Calculated properties

compound; space group; functional; result
VW; P4/nmm; r²SCAN; DOS at E_F 0.90 per eV per atom
La2PdS3; C2/c; r2SCAN+rVV10; "pressure derivative of the band gap 30.0 meV/GPa; computed ∂E_g/∂(ln V) -1.77 eV; computed V(∂E_g^dir/∂V) -1.77 eV; inverse volume compressibility 58.9 GPa"
Cu2Au4Zn3; C2/m; r²SCAN; "Au–Zn nearest-neighbor distance 2.63 Å; Cu–Au nearest-neighbor distance 2.68 Å"
K5HCl4; Immm; r2SCAN+rVV10; computed minimum direct band gap 4.63 eV
La2Pt8Ge; Amm2; r²SCAN; "elastic modulus c11 282 GPa; elastic modulus c12 117 GPa; elastic modulus c13 138 GPa; elastic modulus c22 232 GPa; elastic modulus c23 140 GPa; elastic modulus c33 248 GPa"
ScTi2ZnC; P4/mmm; r²SCAN; "free-carrier plasma frequency 2.92 eV; √⟨v_F²⟩ 3.37 ×10⁵ m/s; product of resistivity and mean free path 19.4 ×10⁻¹⁶ Ω m²; min. plasma freq. 2.62 eV; maximum plasma frequency 3.06 eV; electrical resistivity times electron mean free path (ρ·λ) for transport along the best axis 18.0 ×10⁻¹⁶ Ω m²"
VPd3Pt4; C2/m; r²SCAN; maximum local spin magnetic moment μ_spin within a sphere 0.64 μB
K4SnTe2Se2; Pnma; r2SCAN+rVV10; "Sn–Se nearest-neighbor distance 2.51 Å; Sn–Te nearest-neighbor distance 2.77 Å; K–Se nearest-neighbor distance 3.25 Å"
(NH4)2Fe(C2O4)Cl3·2H2O; P2_1/m; HSE; computed energy band gap 3.53 eV
La2Ag5Zn3; Ibam; r²SCAN; "free-carrier plasma frequency 3.09 eV; √⟨v_F²⟩ 3.85 ×10⁵ m/s; product of resistivity and mean free path 21.4 ×10⁻¹⁶ Ω m²; min. plasma freq. 2.81 eV; maximum plasma frequency 3.33 eV; electrical resistivity times electron mean free path (ρ·λ) for transport along the best axis 19.6 ×10⁻¹⁶ Ω m²"
BiRhSbO6; P-31c; r²SCAN; "average Bader volume per Bi atom 17.6 Å^3; average Bader volume per Rh atom 11.0 Å^3; average Bader volume per Sb atom 9.2 Å^3; average Bader volume per O atom 13.3 Å^3"
HfTaMo; Amm2; r²SCAN; "interband ε_2 at 3 eV 20; interband ε_2 at 5 eV 8.8"